DFT results

- PtPd3Ni4 (space group I4/mmm, no. 139), (100) surface, 3.8 Å film: optB86b-vdW+SOC (remark: doubtful: it includes the strain energy of another functional's geometry) specific surface energy 2.16 J/m²